Formula & Case & Functional & Remark & Result \\
\hline
RhAl/Zn$_{0.67}$Mg$_{0.33}$O/RhAl stack in short circuit ((0001)-oriented wurtzite film, Al-terminated (001) electrodes) & 8 cation planes thick, ordered alloy with zigzag chains of the rarer cation, CsCl-type RhAl strained to fit the film, single domain & LDA on r²SCAN+rVV10 geometries & the same calculation in HSE06 missed its lab check; the electrode is strained by up to 5.8%; an interface reacted; a band edge is near the Fermi level in r2SCAN+rVV10, so carriers may spill into the film & Schottky barrier for electrons Φ$_{Bn}$ (P away from the contact) -0.90 eV; E$_{C}$ − E$_{F}$ at the interface that the polarisation points towards -0.38 eV; Φ$_{p}$ (P pointing away from the interface) 2.55 eV; Schottky barrier for holes Φ$_{Bp}$ (P toward the contact) 2.03 eV \\
ZnO (space group P63mc) doped with 2.6×10²¹ cm⁻³ V (6.25% of the Zn sublattice) & periodic array of neutral dopants, at the undoped r2SCAN lattice, no spin-orbit coupling & HSE06 on r²SCAN geometries & not checked against measurements & rms electron–impurity matrix element times supercell volume at momentum transfer 0.60 Å⁻¹, 1.05 eV from the band edge 15 eV Å³ \\
amorphous In-Zn oxide (In:Zn = 2:1) & O atom (neighbours In at 2.04 Å (which has 5 O), In at 2.10 Å (5 O), In at 2.10 Å (5 O); 3.03 Å from the defect) at an O vacancy (charge +2; the missing O was bonded to 4 In and 1 Zn; nearest metals Zn at 2.3 Å, In at 2.4 Å, In at 2.4 Å, In at 2.5 Å and In at 2.8 Å) & r²SCAN & such values missed their lab check; a learned potential made the glass; includes a lasting rearrangement of the glass & C_Q(¹⁷O) 3.93 MHz; electric field gradient asymmetry parameter 0.31 \\
TS for ligand exchange between Ga(C$_{2}$H$_{5}$)$_{3}$ and SiH$_{3}$N(CH$_{3}$)$_{2}$ in the gas phase giving Ga(N(CH$_{3}$)$_{2}$)(C$_{2}$H$_{5}$)$_{2}$ + SiH$_{3}$CH$_{2}$CH$_{3}$ & singlet path & ωB97X-D3(BJ) & - & d(Ga–C) of the breaking bond 2.20 angstrom; Mayer bond order (MBO) of the Ga–C bond being broken 0.48; d(Si–N) of the breaking bond 1.94 angstrom; Mayer bond order (MBO) of the Si–N bond being broken 0.62; interatomic distance R(Ga-N) of the incipient bond 2.00 angstrom; Mayer's bond order for the nascent gallium-nitrogen bond 0.58 \\